Task: estimate the r2SCAN molecular dynamics result for the recoil ejection of O from the surface of SiO$_{2}$ in the α-cristobalite phase with 4.9 Cl atoms per nm² on its (101) facet (single trajectory, O bonded to 2 Si atoms of the slab and 1.87 Å lower than the highest atom, given 11.28 eV of kinetic energy along the outward normal, 1.63 nm² supercell, T = 0 K).
Answer: largest force drawing O back toward the surface 8.10 eV/Å, O height change z − z$_{0}$ at the peak restoring force 1.06 angstrom, polar angle of the outgoing velocity as the O comes free 31 deg, lateral translational energy of O upon detachment from the surface 0.11 eV, kinetic energy in the slab upon escape of the oxygen atom 1.49 eV and max atomic displacement (slab atoms, at the time of O escape) 0.82 angstrom